Sr2Zn2GeSn (P-6m2) was studied in DFT (PBEsol) (remark: without LO-TO splitting), where its highest-frequency Γ mode without LO–TO splitting equals 217 1/cm.
Within DFT (PBEsol), CsCdTlCl₆ (#149) (remark: without LO-TO splitting) is found to have a highest-frequency Γ mode without LO–TO splitting of 242 1/cm.
TaNb₂VN₄ (#187) was studied in MACE-MPA-0 (machine-learned potential) (remark: without LO-TO splitting), where its highest-frequency Γ mode without LO–TO splitting equals 558 1/cm.
Nb₄V₂C₃ (#157) was studied in MACE-MPA-0 (machine-learned potential) (remark: without LO-TO splitting), where its highest-frequency Γ mode without LO–TO splitting equals 609 1/cm.